* m-zirconia, interstitial O, charge +1, spin 1/2, about C1 symmetry, nucleus: Zr with 8 O at 2.10 to 2.30 Å, 2.19 Å from the atom with the most spin: r²SCAN on HSE06 geometries (remark: this charge is never the stable one; the isotropic part is numerically unsure by about 3 MHz; the isotropic part lacks core polarization; in a test radical the isotropic part was over 25% off the all-electron value) ⁹¹Zr Fermi contact term A$_{iso}$ 8.33 MHz